* tetragonal AcRuAsH (P4/nmm, tetragonal): DFT-r2SCAN L* 72, a* value -4, CIELAB b* (+ yellow, − blue) 0.00, chroma C* 4
* CsRbGeI4 (I4mm): r²SCAN+rVV10 shifted to the HSE06 gap zero-frequency electronic refractive index 2.47, ε<sub>inf</sub> 6.10, index of refraction at 589 nm 2.75, double refraction at long wavelengths 0.501, birefringence value (Δn) at λ = 589 nm 0.709, energy at which direct absorption first reaches 1 per micrometre 1.31 eV